First-principles data

r2SCAN predicts that γ-Zn<sub>8</sub>Ag<sub>5</sub>(110) has an E<sub>surf</sub> of 1.0 J/m2.
r2SCAN predicts that Ir<sub>5</sub>La<sub>2</sub>B<sub>4</sub> in Fmmm, No. 69 has a density ρ of 13.36 g/cm3, a ΔE vs. competing phases of -15 meV per atom, a cohesive energy (E<sub>coh</sub>) of 7.01 eV/atom and an electronic density of states at the Fermi level N(E<sub>F</sub>) of 0.26 per eV per atom.
r2SCAN gives Co<sub>5</sub>Fe<sub>4</sub>(110) in I4/mmm, No. 139 an electron work function of 4.9 eV.
r2SCAN gives V<sub>3</sub>Sb<sub>4</sub> in C2/m, No. 12 a formation energy per atom of -0.2 eV/atom.